First-principles data

ScP3O9 (Cc, monoclinic), neutral P-site vacancy, 4a site (0.25, 0.31, 0.26), P-rich conditions / r²SCAN / unrelaxed formation energy 16.12 eV / change of net moment 1 μB
Y5Mg8Cu5 (Pmma, orthorhombic), neutral Cu-site vacancy, in the copper-rich limit, 2e position at fractional coordinates 0.25, 0, 0.78 / r²SCAN / unrelaxed formation energy 0.90 eV / change of net moment 0.0 μB
CuPt-ordered InGaSb2 (R3m), neutral Sb vacancy, site 3a at 0 0 0.62, Sb-rich / r2SCAN+rVV10 / unrelaxed formation energy 3.22 eV
Sr3Cu2Cd2As4 (P-3m1, trigonal), neutral Sr-site vacancy, Sr-rich chemical potential, lattice site 2c, frac. coords. [0, 0, 0.26] / r²SCAN / unrelaxed formation energy 3.39 eV / change of net moment 0.0 μB
3R-NbSe2 (R3m), neutral Se vacancy, site 3a at 0 0 0.42, Se-rich / r2SCAN+rVV10 / unrelaxed formation energy 3.41 eV
Ac4PtSe3 (Cmmm, orthorhombic), neutral Pt-site vacancy, Pt-rich conditions / r2SCAN+rVV10 / unrelaxed formation energy 2.98 eV / change of net moment 0.0 μB
La3Mn4Sn4 (Immm, orthorhombic), neutral La-site vacancy, 4j, frac. coords. 0.5 0 0.37, μ_La at the La-rich limit / r²SCAN / unrelaxed formation energy 3.14 eV / change of net moment 0.2 μB
In4Sb3As (P-43m, cubic), neutral Sb-site vacancy, Sb-rich conditions / r2SCAN+rVV10 / unrelaxed formation energy 3.24 eV